Calculated properties

ordered In$_{0.75}$Ga$_{0.25}$S, ultrathin sheet, cell parameters taken from In$_3$GaSe$_4$ by GGA-PBEsol -> avg. NN distance r$_{NN}$ 2.480 angstrom, thickness between the outermost atoms 4.967 angstrom, average S-site bond length (3 nearest neighbors) 2.512 angstrom
Hf1 S1 Te1, ultrathin sheet, biaxial in-plane strain ε = -1.2% by GGA-PBEsol -> avg. NN distance r$_{NN}$ 2.628 angstrom, thickness between the outermost atoms 3.252 angstrom, shortest bond length from S to its first coordination sphere 2.507 angstrom, longest S bond length in the first coordination shell 2.507 angstrom